elemental silicon, B(Si)-Ge(Si), charge -1, C3v symmetry, local vibrational mode: the highest of 2, 2-fold degenerate; PBEsol at r2SCAN's lattice; harmonic mode frequency ω (64-site supercell, Brillouin zone sampled at one point) 635 1/cm
α-cristobalite SiO2(101) with a single-silanol density of 4.9 nm⁻², band of the antisymmetric N-C stretch of CH3 bonded to N (mixed with the skeletal bend at Si bonded to C, two N and O; the higher in wavenumber of 2 such; one mode per cell) at the reacting site after the step O-H* + SiMe2(NMe2)2 → O-SiMe(NMe2)2* + CH4, 1.6 nm² per periodic cell; PBEsol (remark: such values missed their lab check in r2SCAN+rVV10; the product may have lower forms); ω_harm 1211 1/cm